{"compound": "Cd2Zn2Te3Se", "space_group": "No. 5", "method": "r2SCAN", "remark": "signs depend on the cell's orientation", "nonlinear optical coefficient d23 [pm/V]": 44.1, "nonlinear optical coefficient d16 [pm/V]": -39.2, "nonlinear optical coefficient d14 [pm/V]": 31.1, "nonlinear optical coefficient d22 [pm/V]": 1.47}
{"compound": "MgAu2(SO4)4", "space_group": "No. 43", "method": "r2SCAN", "remark": "signs depend on the cell's orientation", "nonlinear optical coefficient d31 [pm/V]": 1.80, "nonlinear optical coefficient d33 [pm/V]": 1.11, "nonlinear optical coefficient d32 [pm/V]": 0.08}